| Crystal | Space group | Case | Functional | Remark | Result |
|---|---|---|---|---|---|
| O-covered Ru(10-10) at a coverage of 8.7 O atoms/nm², starting from the clean surface | - | 0.92 nm² cell | RPBE//r²SCAN+rVV10 | r2SCAN+rVV10 missed its lab check on level shifts; r2SCAN+rVV10's magnetism here may be an artefact | electronic work function 5.83 eV; ΔWF vs. unmodified surface 1.26 eV |
| pseudomorphic Pt overlayer on Hf(0001) | - | 3 monolayers | r²SCAN+rVV10 | the slab's magnetism may be an artefact | electronic work function (EWF) 5.46 eV; min. distance, first deposited layer to substrate hafnium atoms 2.70 Å; abs(μ_spin) per atom (Hirshfeld, top layer) 0.00 Bohr magnetons; d-band center of the top layer relative to the Fermi level -1.96 eV |
| NH₂-covered Si-terminated C54-TiSi₂(111) | - | 1.36 nm² cell | rev-vdW-DF2 | the surface itself rearranges; may be far too high, as forms that rebuild the surface were set aside | surface work function at 11.7 adsorbates/nm² 2.34 eV; mean Bader partial charge summed over each adsorbate, at 11.7 adsorbates per square nanometer -0.77 e; surface work function at 13.2 adsorbates/nm² 2.62 eV; mean Bader partial charge summed over each adsorbate, at 13.2 adsorbates per square nanometer -0.77 e; surface work function at 15.4 adsorbates/nm² 2.16 eV; mean Bader partial charge summed over each adsorbate, at 15.4 adsorbates per square nanometer -0.80 e |
| pseudomorphic W overlayer on Al(100) | - | 1 monolayer | r²SCAN+rVV10 | - | electronic work function (EWF) 5.32 eV; min. distance, first deposited layer to substrate aluminum atoms 2.74 Å; abs(μ_spin) per atom (Hirshfeld, top layer) 0.00 Bohr magnetons; d-band center of the top layer relative to the Fermi level -0.09 eV |
| (110) facet of CoAl, Al/Co-terminated, with adsorbed CO | - | 0.91 nm² cell | rev-vdW-DF2 | at best metastable in rev-vdW-DF2; a forced packing, past saturation | surface work function at 15.4 adsorbates/nm² 5.72 eV; mean Bader partial charge summed over each adsorbate, at 15.4 adsorbates per square nanometer -0.34 e |
| one Ir atom on free-standing monolayer 1H-NbS2 with two S vacancies, one in each face and as close as they can be | - | where it lands, in a periodic sheet of 46 atoms | rev-vdW-DF2 | - | work function on the side with the atom 6.00 eV |
| CH₃O(ads) layer on ZrSi₂(021) (Si-term., c < a < b) | - | 0.92 nm² cell | rev-vdW-DF2 | the surface itself rearranges; lies above a mixture of thinner and denser layers in rev-vdW-DF2 | surface work function at 4.4 adsorbates/nm² 3.50 eV; mean Bader partial charge summed over each adsorbate, at 4.4 adsorbates per square nanometer -0.84 e |
| RuSi | Pm-3m | free-standing 0.93 nm diameter [100] nanowire, 16 atoms per repeat, as Ru8Si8 | RPBE on rescaled r²SCAN geometries | this method missed its lab check on elements' work functions | workfunction ϕ 4.40 eV |
| pseudomorphic Mo overlayer on clean TiN(100) | - | 2 monolayers | r²SCAN+rVV10 | - | electronic work function (EWF) 4.08 eV; min. distance, first deposited layer to substrate nitrogen atoms 2.11 Å; mean Bader charge per first-layer atom 0.08 e; abs(μ_spin) per atom (Hirshfeld, top layer) 0.00 Bohr magnetons; d-band center of the top layer relative to the Fermi level 0.08 eV |
| layer of N adatoms on NiSi(010) with Ni/Si termination (lattice constants b < a < c) | - | 1.16 nm² cell | rev-vdW-DF2 | the surface itself rearranges | surface work function at 13.9 adsorbates/nm² 5.51 eV; mean Bader partial charge summed over each adsorbate, at 13.9 adsorbates per square nanometer -1.88 e |
| scandium trialuminide | Pm-3m | freestanding NW (wire axis ∥ [100], D = 0.65 nm), 8 atoms per repeat, as Al6Sc2 | RPBE on rescaled r²SCAN geometries | this method missed its lab check on elements' work functions | workfunction ϕ 3.63 eV |
| CoSi2 | Fm-3m | free-standing 0.75 nm thick (110) film, 4 atomic layers | RPBE on rescaled r²SCAN geometries | this method missed its lab check on elements' work functions | workfunction ϕ 4.83 eV |
| adlayer of CuCp on Al-terminated θ-CuAl2(001) | - | 1.46 nm² cell | rev-vdW-DF2 | - | surface work function at 0.7 adsorbates/nm² 3.98 eV; mean Bader partial charge summed over each adsorbate, at 0.7 adsorbates per square nanometer -1.10 e; surface work function at 1.4 adsorbates/nm² 3.98 eV; mean Bader partial charge summed over each adsorbate, at 1.4 adsorbates per square nanometer -1.08 e; surface work function at 2.1 adsorbates/nm² 3.99 eV; mean Bader partial charge summed over each adsorbate, at 2.1 adsorbates per square nanometer -1.06 e |
| molybdenum | Im-3m | freestanding NW (wire axis ∥ [111], D = 0.47 nm), 3 atoms per repeat | r²SCAN | this method missed its lab check on elements' work functions; the relaxation wasn't fully converged; magnetic here, unlike the bulk, perhaps spuriously | workfunction ϕ 4.07 eV |
| H-covered Ir(100) at a coverage of 27.2 H atoms/nm², starting from the clean surface | - | 1.18 nm² cell | rev-vdW-DF2//r²SCAN+rVV10 | r2SCAN+rVV10 missed its lab check on level shifts | electronic work function 4.59 eV; ΔWF vs. unmodified surface -1.21 eV |
| Co | Fm-3m | free-standing 0.61 nm diameter [110] nanowire, 7 atoms per repeat | r²SCAN on rescaled PBEsol geometries | this method missed its lab check on elements' work functions | workfunction ϕ 4.29 eV |